DFT results

Formula, Symmetry, System, Theory, Remark, Result
H-terminated Ge(111) (one H per surface Ge atom), -, "etch step (*Ge)GeHCl2 + HF(g) + H2O(g) → *GeH + GeHCl2F(g) + H2O(g) (HF breaking the last Ge-Ge back bond, with H2O as the proton's relay), in-plane cell area of 1.25 nm²", r²SCAN+rVV10, not checked against measurements, "energy of co-adsorption of both molecules prior to reaction (exothermic negative) -0.89 eV; energy of reaction for infinitely separated reactants and products 0.21 eV; reaction energy ΔE_r (free reactants to adsorbed products, desorption excluded) -0.27 eV; desorption energy E_des of both gas-phase products 0.49 eV"
"HNMe2 adsorbed on fluorinated rutile GeO2(110), with 5.6 terminal F and 5.6 bridging F per nm²", -, "coverage 0.93 × 10¹⁴ cm⁻², molecular state", RPBE-D3//r²SCAN+rVV10, "not checked against measurements; the gap nearly closes, so it's sensitive to the cell and method; depends on the slab's thickness", E_ad (negative values indicate attraction to the surface) -0.76 eV
the aqueous cleavage of the Y-O bond of YCl2(H2O)-OY(OH)2(H2O) (a cluster model of Y2O3) by OH⁻, -, "3 further explicit waters, etchant at 1 mol/L, hydrolysis", ωB97M-V/SMD//B3LYP-D4, "this method missed its lab check; includes the metal's uptake of water; the metal may hold too few waters; forms with a further bridge, which can be much lower, were left out", ZPE-uncorrected electronic energy of the Y–O scission saddle point relative to the separated-reactant limit -147.4 kJ mol⁻¹; electronic energy of the exit-channel complex relative to the separated-reactant asymptote -157.7 kJ mol⁻¹
hexagonal La2O3, P-3m1, "Si on La's site next to a vacancy of O, charge 0, spin 1/2, on the O site with 4 La at a mean 2.39 Å, about Cs symmetry, nucleus: La with 7 O at 2.36 to 2.77 Å, 3.99 Å from the atom with the most spin, mean of 2 alike", PBEsol on HSE06 geometries, "hardly checked against measurements for such a metal; this charge is never the stable one; the orbital term is left out, and may be large; the isotropic part lacks core polarization", A_iso(¹³⁹La) 7.92 MHz; anisotropic ¹³⁹La hyperfine coupling constant b (A∥ = a + 2b) 0.24 MHz
m-HfO2, -, "F-Sc pair (F_O–Sc_Hf), minimum-energy configuration at every charge state", HSE06, the supercell may bias an open shell's anisotropy; not checked against measurements, "formation energy shift per percent of tensile biaxial (001) strain, q = -1, at E_F = E_V -47 meV/%; strain coefficient of the formation energy for uniaxial stress along [100], tension positive, charge state q = -1, E_F = VBM -70 meV/%"
Hf0.5Zr0.5O2/SiO2 bilayer on (001) silicon, -, O atom (bonded to 1 Hf at 1.93 Å and 1 Zr at 1.99 Å with an angle of 102°; 2.4 Å from the defect's centre; 0.2 Å into the amorphous SiO2 from the SiO2/Hf0.5Zr0.5O2 interface nearest the channel's lower face) at interstitial H (charge -1; 2.2 Å into the amorphous SiO2 from the SiO2/Hf0.5Zr0.5O2 interface nearest the channel's lower face) in a stack, r²SCAN ΔSCF on HSE06 geometries, atoms' shifts narrowly missed their lab check; one small model of the interface, O 1s chemical shift relative to the same atom in the absence of the defect -2.12 eV
Re adatom on a free-standing 1T-ZrS2 monolayer containing a single top-layer S vacancy, -, -, RPBE on r²SCAN+rVV10 geometries, not checked against measurements; a trap on the path costs more to leave, "through-sheet diffusion barrier from above, starting at the landing site 1.30 eV; bottom-to-top penetration barrier (E_b) from the as-landed adsorbed state 1.97 eV"
amorphous InGaZnO4 (cooled at 3 K/ps), -, "O atom (bonded to 2 In and 1 Ga; 2.79 Å from the defect) at an O vacancy (charge 0; the missing O was bonded to 2 In and 1 Ga; nearest metals In at 1.4 Å, In at 2.3 Å, Ga at 2.4 Å, In at 3.1 Å and Zn at 3.2 Å)", r2SCAN, such values missed their lab check; a learned potential made the glass, NQCC C_Q for ¹⁷O 5.13 MHz; quadrupole asymmetry parameter η 0.20
SiH2I2 adsorbed at the bare (110) facet of In0.5Ga0.5As, -, "coverage 0.69 × 10¹⁴ cm⁻², molecular state", HSE06-D3//r²SCAN+rVV10, "the same calculation in r2SCAN+rVV10 missed its lab check; the alloy is an ordered stand-in; at best metastable, as a reacted form is lower in r2SCAN+rVV10", E_ad (negative values indicate attraction to the surface) -1.21 eV
NH3-facilitated water attack on cluster-modeled SiCN (Si(CH2SiH3)(OH)2-NHSiH3) with Si-N bond rupture in an aqueous medium, -, "associative pathway, 3 additional explicit waters, etchant concentration 1 mol/L", r²SCAN-D4/SMD//B3LYP-D4, "this method missed its lab check; in ωB97M-V/SMD it lies below a neighboring minimum, so is no barrier from that side", Gibbs free energy of TS3 (Si-N bond cleavage) relative to the separated reactants at 25 °C 31.0 kJ mol⁻¹
wurtzite GaN, P63mc, "As-F pair (As_N–F_N), M_tot = 0 μ_B at q = +2, M_tot = 1 μ_B at q = +1, metastable state at q = +2", DD-r²SCAN, one charge is never the lowest (negative U), generalised configuration coordinate offset ΔQ between the +2 and +1 charge states 4.45 amu^½ Å; maximum atomic displacement between charge states +2 and +1 0.62 Å
a-InZnO (In:Zn = 2:1), -, "O atom (neighbours Zn at 1.96 Å (which has 4 O), Zn at 2.01 Å (5 O), In at 2.09 Å (5 O), In at 2.52 Å (6 O)), pristine structure from quench run 2, 1 eV line broadening, absolute energy scale set by the measured peak of ZnO", r²SCAN with a full core hole, such values missed their lab check; a learned potential made the glass, O K-edge absorption onset at a cross section of 0.25 Mb 531.59 eV; O K-edge absorption centroid position in the 528–548 eV window 538.21 eV; O K-edge XANES peak energy (peak 1 of 2) 534.9 eV; O K-edge XAS peak position (peak 2 of 2) 536.2 eV
monoclinic ZrO2, -, "Zr-site Ba, charge -1, spin 1/2, about C1 symmetry, nucleus: O with 2 Zr at 2.01 to 2.08 Å, 1 O at 2.05 Å and 1 Ba at 2.46 Å, 2.05 Å from the atom with the most spin", HSE06, this charge is never the stable one, ¹⁷O A-tensor eigenvalue of smallest magnitude 8.17 MHz; intermediate-magnitude principal value of the ¹⁷O hyperfine tensor 9.89 MHz; largest-magnitude principal value of the ¹⁷O hyperfine tensor -214 MHz; A_iso^core(¹⁷O) 64.2 MHz
α-cristobalite SiO2(101) with 4.9 single silanols per nm², -, "band of the rock of CH3 bonded to C (mixed with the rock of CH2 bonded to C and N; N-C stretch of CH2 bonded to C and N; the highest in wavenumber of 7 such; one mode per cell) at the reacting site after the step O-H* + Hf(NEt2)4 → O-Hf(NEt2)3* + HNEt2, 1.6 nm² cell", r²SCAN+rVV10, the product may have lower forms, fraction of the band's vibrational character from the assigned motion 37 %
reaction Ir(C2H4)2(acac)* → Ir(C2H4)(acac)* + C2H4* on Ir(111) precovered with 2.5 acac per nm², -, "1.61 nm² cell, acac: acetylacetonate", RPBE//rev-vdW-DF2, "the barrier may be far too high, as the path may not begin at the reactant's lowest pose; it binds differently on the clean surface; the clean surface's value is doubtful", "transition-state destabilisation relative to the clean surface, both energies referenced to the gas (positive = less stable) 4.18 eV"
amorphous HfAl2O5, -, "one Kr atom, at one cell's bottleneck, in a ring of 5 Al and 5 O atoms, centred 1.17 Å from the nearest atom of the undisturbed glass, closest contact Kr to Al 2.48 Å", rev-vdW-DF2 on r²SCAN+rVV10 geometries, not checked against measurements; a learned potential made the glass; bonds of the glass change; a lower path may be missing, "permeation energy barrier ΔE_perm (top of the easiest pathway through the glass, with the free gas as zero) 5.88 eV; migration energy E_m (deepest site to the peak of the lowest-barrier path across the glass) 4.11 eV"
fluorinated wurtzite ZnO (10-10) surface with an F coverage of 11.9 nm⁻², -, "ligand transfer F* + Al(CH3)2(OCH3) → OCH3* + AlF(CH3)2, which hands OCH3 to a top Zn atom (originally bonded to 4 F and 1 O), cell area 1.34 nm²", r²SCAN+rVV10, "the surface is metastable, as it has a lower form", difference in zero-point energy between the transition state and the adsorbed state (TS minus adsorbed) -0.02 eV; ΔZPE‡ (separated reactants → TS) -0.01 eV; zero-point energy correction to the pre-reaction adsorption energy 0.01 eV
β-Ga2O3, C2/m, "Be-F pair (Be_Ga–F_O), charge +1, spin 1/2, on the Ga site with 4 O at a mean 1.84 Å and the O site with 3 Ga at a mean 1.91 Å, about C1 symmetry, nucleus: O with 3 Ga at 1.87 to 1.99 Å, 2.43 Å from the atom with the most spin", DD-PBE0 on HSE06 geometries, -, isotropic part of the ¹⁷O hyperfine tensor -46.5 MHz; anisotropic ¹⁷O hyperfine coupling constant b (A∥ = a + 2b) -33.8 MHz; ¹⁷O quadrupole coupling constant 1.90 MHz; integrated spin magnetization in the atom's Voronoi volume 0.197 electrons
[AsO(C6H4O2)]⁻ in aqueous solution, -, "trigonal pyramidal, singlet, ligand bound by 2 phenolic O; ligand, in any protonation state: catecholate", B3LYP-D4/C-PCM with no outer waters, -, maximum harmonic vibrational wavenumber 3198 cm^-1
Mo, Im-3m, "periodically ordered alloy containing 1 Ta_Mo per 16 Mo lattice sites, neutral Mo15Ta supercell, space group Pm-3m", r2SCAN, good to about 1 Å³, volume difference from the pure host crystal per tantalum atom 2.1 Å3
a C dangling bond (backed by three Si) with As in place of the C near the interface of SiO2 on the polar faces of 4H-SiC, -, "0.9 Å into the 4H-SiC from interface 2, the C face, (000-1), of 4H-SiC against SiO2", TASK, one site in one model; shallow levels aren't counted, stable charge state across the 4H-SiC band gap 0.00 e
the reaction Rh(MeCp)(chd)(g) + 63/2 H2O2(g) → Rh(s) + 12 CO2(g) + 39 H2O(g), -, "chd: 1,3-cyclohexadiene", optB88-vdW//rev-vdW-DF2, "this method missed its lab check, putting depositions too far uphill", "ΔE_rxn (electronic) -97.59 eV; free energy of reaction, ΔG_r, at 200 °C and a partial pressure of 1 bar for each gas -110.19 eV; free energy of reaction, ΔG_r, at 300 °C and a partial pressure of 1 bar for each gas -112.69 eV; free energy of reaction, ΔG_r, at 400 °C and a partial pressure of 1 bar for each gas -115.11 eV"
vanadium-doped 2H-MoSe2 (P63/mmc) at a doping level of 6.7×10²⁰ atoms/cm³ (4.17% Mo-site substitution), -, "bulk layered structure, periodically repeated neutral impurities, r2SCAN+rVV10 lattice of the pure host, spin-orbit coupling not included", HSE06 on r²SCAN+rVV10 geometries, not checked against measurements; the sampled k-points may miss some valleys, energy difference between the valence band edge and the Fermi level (E_v − E_F) 0.274 eV; depth of the Fermi level below the CBM 1.590 eV
a-InGaO (In:Ga = 1:1), -, "O atom (bonded to 2 In and 1 Ga; 3.95 Å from the defect) at an O vacancy holding one H (charge -1; as H on metal; the missing O was bonded to 1 In and 2 Ga; nearest metals Ga at 2.0 Å, Ga at 2.2 Å, In at 2.3 Å, In at 2.8 Å and In at 3.5 Å)", r2SCAN, "such values missed their lab check; a learned potential made the glass; metals trap two of the electrons, and in HSE06 such forms are almost never as stable as charge +1; includes a lasting rearrangement of the glass", NQCC C_Q for ¹⁷O 5.26 MHz; quadrupole asymmetry parameter η 0.22
corundum (Al2O3), -, "Al-site Mo, charge 0, spin 3/2, about C3 symmetry, nucleus: Mo with 6 O at 2.03 to 2.08 Å, part of the defect and with the most spin", PBEsol on HSE06 geometries, -, integrated spin magnetization in the atom's Voronoi volume 2.273 electrons
HfN, Fm-3m, "migration of the Cl interstitial, lowest-energy state has Cl occupying a N site with that N displaced, Cl2 partial pressure 1 bar, assuming dilute solution and no compound", r²SCAN + harmonic transition-state theory, "not checked against measurements; the small cell strains the interstitial, raising its energy; the small cell strains the saddle, raising its energy", log10 permeability in atoms/(m·s) at 100 °C -109.8; log10 permeability in atoms/(m·s) at 400 °C -53.1; log10 permeability in atoms/(m·s) at 800 °C -26.8
P diffusion along the coincidence interface of Cu(111) with N-terminated WC-type TaN(0001), -, "matched at 4:3 surface cells, rotated by 30°, TaN strained by -0.6% and -0.6%", PBEsol, the same calculation in r2SCAN missed its lab check; an idealized interface, "[-101] diffusion activation energy, migration plus any defect formation 1.74 eV; [1-21] diffusion activation energy, migration plus any defect formation 1.74 eV; change in diffusion activation energy from bulk to boundary (direction of lowest activation energy) 0.10 eV; activation energy in the easiest direction minus the bulk value, plus the segregation energy -0.39 eV"
[Hf(C6H4NO2)(OH)5]²⁻ anion in water, -, "pentagonal bipyramidal, singlet, ligand bound by 1 carboxyl O and 1 ring N; ligand, in any protonation state: picolinate", ωB97M-V/SMD//B3LYP-D4 with no outer waters, -, Wiberg bond index (WBI) for Hf–O(carboxyl) 0.33; WBI(Hf–N_ring) 0.26; smallest Hf–O(hydroxide) Wiberg bond index (WBI) 0.61; largest Wiberg index between hafnium and any coordinated OH⁻ 0.65
a-InZnO (In:Zn = 1:5), -, "O atom (bonded to 4 Zn; 3.52 Å from the defect) at interstitial H (charge -1; as a hydroxyl; nearest metals Zn at 2.2 Å, Zn at 2.3 Å, Zn at 2.4 Å, Zn at 2.4 Å and Zn at 2.5 Å)", r2SCAN, "not checked against measurements; a learned potential made the glass; metals trap two of the electrons, and in HSE06 such forms are almost never as stable as charge +1; includes a lasting rearrangement of the glass; without the cell's charged background, about 0.2 eV higher per unit of positive charge; with the core hole its sign may differ", "O 1s BE shift (initial state only) vs. mean O BE of the defect-free film -0.18 eV; O 1s binding energy shift in the initial-state approximation, relative to the same atom without the defect -0.11 eV"
reaction Al(CH3CH(CH2)CH3)3Cl* + Ni(tmeda)Cl* → Ni(CH3CH(CH2)CH3)(tmeda)Cl* + Al(CH3CH(CH2)CH3)2Cl* on Al-terminated NiAl(100), -, tmeda: tetramethylethylenediamine, harmonic transition-state theory on r²SCAN+rVV10//rev-vdW-DF2, "the same calculation in rev-vdW-DF2 missed its lab check on barriers; close to its periodic image, so may depend on the cell's size; only an estimate, as no saddle converged", "log10 of the forward rate coefficient in s⁻¹ per surface site at 200 °C, for unit coverages of the reactants -19.9; log10 of the forward rate coefficient in s⁻¹ per surface site at 300 °C, for unit coverages of the reactants -14.2; log10 of the forward rate coefficient in s⁻¹ per surface site at 400 °C, for unit coverages of the reactants -10.2; log10 k_b (s⁻¹ per site, unit coverages) at 300 °C 4.8"
"first TS of the aqueous Hf(OH)3-OHf(OH)3 + H3PO4 reaction (Hf-O bond breaking, cluster model of HfO2)", -, "4 further explicit waters, etchant at 1 mol/L, a path on which the metal first binds the new group; at this point: Hf-O forms", B3LYP-D4/C-PCM, -, Hf-O bond distance (bond to the leaving group) 2.113 Å; imaginary frequency magnitude 58 cm^-1; length of the forming Hf–O bond 2.999 Å; angle between the incoming and leaving groups at the reaction center 62 degrees
near-interfacial aluminum vacancy in the Al2O3/Al0.25Ga0.75N(0001) system, -, "6.0 Å into the Al0.25Ga0.75N from interface 1, the Ga face, (0001), of Al0.25Ga0.75N against Al2O3, at a site bonded to 4 N, Fermi level at the VBM of Al0.25Ga0.75N, against fcc Al", r2SCAN, one site in one model; the defect moves or rebonds away from this site; not checked against measurements, defect formation energy in charge state +4 8.72 eV; defect formation energy in charge state +3 8.37 eV; defect formation energy in charge state +2 8.90 eV